Simulation summary

| formula | system | functional | remark | result |
|---|---|---|---|---|
| adlayer of EtCp on Si-terminated CoSi2(111) | simulation cell of 1.12 nm² in the surface plane | r²SCAN+rVV10//rev-vdW-DF2 | not checked against measurements; a forced packing, past saturation | mean formation energy per adsorbate (5.4 per nm², against CH4(g) and H2(g)) 8.23 eV |
| Si0.5Ge0.5(100)-(2×1), with one H on each dimer atom | band of the antisymmetric C-H stretch of CH3 bonded to N (the higher in wavenumber of 2 such; 3 modes per cell) at the reacting site after the step Si-H* + Hf(NMe2)4 → Si-Hf(NMe2)3* + HNMe2, 1.2 nm² cell | r²SCAN+rVV10 | not checked against measurements; this method's intensities are noisy on Si and Ge, and weak ones by twofold or more; one random arrangement of the alloy; the product may have lower forms | infrared intensity (per cell, field normal to the surface) 4.8 km/mol |